DFT results

phosphorus (P), substitutional Ge dopant in a sheet, substitution level 1/32 by MACE-MPA-0 (machine-learned potential) => energy of substitution 0.32 eV